DFT results

monoclinic SiGe2N4 (No. 11), (001) plane strained biaxially by +1% | GLLB-SC | calculated energy gap 4.5 eV
orthorhombic Sn3ZnO4 (tin zinc oxide) (No. 25), (001) plane strained biaxially by +1% | PBE+D3(BJ) | energy difference ΔE with respect to the unstrained lattice 1.346 meV per atom | avg. in-plane stress (+ = tension) 1.457 GPa
pyrite-type PtBi2 (Pa-3) | GGA-PBEsol | DOS near EF (about ±0.4 eV) 0.364 states/eV per atom
MnPtAs (F-43m), spins alternating (111) planes | GGA-PBEsol | net magnetic moment μ 0.0 μ_B/atom